When Pr₃Ni₁₃B₂ in P6/mmm is calculated with r²SCAN (remark: 4f moments left out; the magnetic order is undecided), the magnetization M is 0.00 μ_B/atom.
We ran r²SCAN on HfRuP in P-62m and found that its magnetization M is 0.00 μ_B/atom.
We ran r²SCAN+rVV10 on K₂SnAs₂ in Ibam and found that its magnetization M is 0.00 μ_B/atom.
We ran r²SCAN+rVV10 on Cu6ZnGe in P4/mmm and found that its magnetization M is 0.00 μ_B/atom.
We ran r²SCAN on MgCd₄O₅ in I4/m and found that its magnetization M is 0.00 μ_B/atom.
When Cu2ZnSiTe2S2 in C2 is calculated with HSE06, the magnetization M is 0.00 μ_B/atom.
When Pu₂In₃Bi₃ in Pmmm is calculated with r²SCAN, the magnetization M is 0.00 μ_B/atom.
We ran r²SCAN+rVV10 on HfZr3N2 in P-3m1 (remark: the magnetic order is undecided) and found that its magnetization M is 0.13 μ_B/atom.
We ran r²SCAN on Sr₂ZnN₂ in I4/mmm and found that its magnetization M is 0.00 μ_B/atom.
We ran r²SCAN on HoRhZn in Pnma (remark: 4f moments left out) and found that its magnetization M is 0.00 μ_B/atom.
When Mn₃Ni₇ in C2/m is calculated with r²SCAN (remark: the magnetic order is undecided), the magnetization M is 1.56 μ_B/atom.
When Cr₂TiO₅ in Cmcm is calculated with HSE06, the magnetization M is 0.00 μ_B/atom.
We ran r²SCANh on Li₂Mn₃Si₃O₁₀ in C2/c and found that its magnetization M is 0.00 μ_B/atom.
We ran PBEsol on TiNb2 in Cmcm and found that its magnetization M is 0.00 μ_B/atom.
When Tb₂AgSi₃ in Fmmm is calculated with r²SCAN (remark: 4f moments left out), the magnetization M is 0.00 μ_B/atom.
We ran r²SCAN on Sc₇TaMo₁₂O₄₈ in P1 (remark: the magnetic order is undecided) and found that its magnetization M is 0.03 μ_B/atom.